First-principles data

At the SCAN level, an atomically thin sheet of SnBiSe in P3m1 (2-layer stack) shows a calculated band gap of 0.00 eV.